Simulation summary

We ran HSE06 + SOC on n-type conduction in orthorhombic SrCuScSeS2 (No. 63) and found that its highest power factor over relaxation time (300 K) is 4.4 ×10¹⁰ W/(m K² s), its highest power factor over relaxation time (600 K) is 13 ×10¹⁰ W/(m K² s) and its highest power factor over relaxation time (900 K) is 24 ×10¹⁰ W/(m K² s).